DFT results

* Pt6CdAl (P4/mmm, no. 123), constrained to the Pt6InAl lattice: r2SCAN meta-GGA average DOS within approximately ±0.2 eV of the Fermi level 0.778 states/eV per atom, polycrystalline shear modulus in the Voigt-Reuss-Hill approximation 68.60 GPa, VRH-averaged elastic modulus E 186.6 GPa, stiffness matrix element C11 277.7 GPa, stiffness matrix element C12 201.7 GPa, stiffness matrix element C13 189.2 GPa
* SrP6 (Pm-3m, no. 221): MS2 average DOS within approximately ±0.2 eV of the Fermi level 0.366 states/eV per atom